Computed values

Q: What does r²SCAN give for tetragonal NbVAl$_{2}$ in #139?
A: The (ρλ)_ab is 12.11 10⁻¹⁶ Ω m² and the ρ$_{0}$ × λ (∥ c) is 7.785 10⁻¹⁶ Ω m².

Q: What does GGA-PBEsol give for fcc copper (-2% [001] uniaxial strain)?
A: The (ρλ)_ab is 6.468 10⁻¹⁶ Ω m², the ρ$_{0}$ × λ (∥ c) is 6.552 10⁻¹⁶ Ω m², the strain energy E$_{s}$ is 0.713 meV atom⁻¹ and the tension-positive uniaxial stress is -1.217 GPa.

Q: What does GGA-PBEsol give for tetragonal SrAu$_{2}$ZnSn in #119?
A: The (ρλ)_ab is 11.23 10⁻¹⁶ Ω m², the ρ$_{0}$ × λ (∥ c) is 18.35 10⁻¹⁶ Ω m², the Poisson's ratio (Hill) is 0.396, the polycrystalline longitudinal sound velocity is 3.108 km s⁻¹, the aggregate shear-wave velocity V$_{S}$ is 1.288 km s⁻¹ and the Θ$_{D}$ (elastic) is 153.4 K.

Task: estimate the r²SCAN result for rhombohedral CaLuSe$_{2}$ in #166.
Answer: (ρλ)_ab 15.62 10⁻¹⁶ Ω m² and ρ$_{0}$ × λ (∥ c) 24.52 10⁻¹⁶ Ω m²

Task: estimate the r²SCAN result for tetragonal ordered Hf$_{0.5}$Ti$_{0.5}$Sn in #123 (in the HfTiAl$_{2}$ lattice).
Answer: (ρλ)_ab 11.49 10⁻¹⁶ Ω m² and ρ$_{0}$ × λ (∥ c) 12.36 10⁻¹⁶ Ω m²

Q: What does GGA-PBEsol give for La3AuZn2 in P4/mmm?
A: The (ρλ)_ab is 12.01 10⁻¹⁶ Ω m², the ρ$_{0}$ × λ (∥ c) is 15.61 10⁻¹⁶ Ω m², the Poisson's ratio (Hill) is 0.318, the polycrystalline longitudinal sound velocity is 3.351 km s⁻¹, the aggregate shear-wave velocity V$_{S}$ is 1.732 km s⁻¹ and the Θ$_{D}$ (elastic) is 196.6 K.

Task: estimate the GGA-PBEsol result for ScSbS in P4/nmm.
Answer: (ρλ)_ab 9.684 10⁻¹⁶ Ω m², ρ$_{0}$ × λ (∥ c) 185.4 10⁻¹⁶ Ω m², Poisson's ratio (Hill) 0.221, polycrystalline longitudinal sound velocity 5.018 km s⁻¹, aggregate shear-wave velocity V$_{S}$ 3.004 km s⁻¹ and Θ$_{D}$ (elastic) 354.8 K

Q: What does r²SCAN give for tetragonal PdInAgCu in #99?
A: The (ρλ)_ab is 8.650 10⁻¹⁶ Ω m² and the ρ$_{0}$ × λ (∥ c) is 10.69 10⁻¹⁶ Ω m².

Task: estimate the r2SCAN+SOC result for tetragonal VAu in #123.
Answer: (ρλ)_ab 5.714 10⁻¹⁶ Ω m² and ρ$_{0}$ × λ (∥ c) 10.17 10⁻¹⁶ Ω m²

Task: estimate the OFR2 result for fcc gold (-3% [001] uniaxial strain).
Answer: (ρλ)_ab 8.318 10⁻¹⁶ Ω m² and ρ$_{0}$ × λ (∥ c) 8.552 10⁻¹⁶ Ω m²

Task: estimate the GGA-PBEsol result for SrAuPtSi2 in I-4m2.
Answer: (ρλ)_ab 12.70 10⁻¹⁶ Ω m², ρ$_{0}$ × λ (∥ c) 12.62 10⁻¹⁶ Ω m², Poisson's ratio (Hill) 0.313, polycrystalline longitudinal sound velocity 4.217 km s⁻¹, aggregate shear-wave velocity V$_{S}$ 2.200 km s⁻¹ and Θ$_{D}$ (elastic) 276.0 K

Q: What does GGA-PBEsol give for hexagonal Ti$_{2}$AgPtGa$_{2}$ in #187?
A: The (ρλ)_ab is 23.02 10⁻¹⁶ Ω m², the ρ$_{0}$ × λ (∥ c) is 4.442 10⁻¹⁶ Ω m², the Poisson's ratio (Hill) is 0.326, the polycrystalline longitudinal sound velocity is 4.902 km s⁻¹, the aggregate shear-wave velocity V$_{S}$ is 2.490 km s⁻¹ and the Θ$_{D}$ (elastic) is 334.2 K.

Q: What does GGA-PBEsol give for tetragonal BaMgAg$_{2}$Si in #119?
A: The (ρλ)_ab is 20.51 10⁻¹⁶ Ω m², the ρ$_{0}$ × λ (∥ c) is 31.32 10⁻¹⁶ Ω m², the Poisson's ratio (Hill) is 0.349, the polycrystalline longitudinal sound velocity is 3.723 km s⁻¹, the aggregate shear-wave velocity V$_{S}$ is 1.792 km s⁻¹ and the Θ$_{D}$ (elastic) is 211.0 K.

Task: estimate the r²SCAN result for Sr2MgAg in P4mm.
Answer: (ρλ)_ab 23.47 10⁻¹⁶ Ω m² and ρ$_{0}$ × λ (∥ c) 18.81 10⁻¹⁶ Ω m²

Task: estimate the optB88-vdW result for β-tin.
Answer: (ρλ)_ab 7.957 10⁻¹⁶ Ω m² and ρ$_{0}$ × λ (∥ c) 9.917 10⁻¹⁶ Ω m²

Task: estimate the r2SCAN+D3(BJ) result for trigonal PtAgCu in #156.
Answer: (ρλ)_ab 7.723 10⁻¹⁶ Ω m² and ρ$_{0}$ × λ (∥ c) 13.37 10⁻¹⁶ Ω m²